formula & symmetry & case & method & μ(La) at the transition state [μB] & saddle-point relaxation volume [Å3] & minimum La-Si distance at the transition state [Å] & minimum La-Ti distance at the transition state [Å] \\
\hline
titanium silicide Ti$_5$Si$_3$ & P6$_3$/mcm & vacancy-mediated migration of La, on the Ti sublattice, in a pair with one Ti vacancy & DFT (r2SCAN) & 0 & 18.3 & 2.77 & 2.96 \\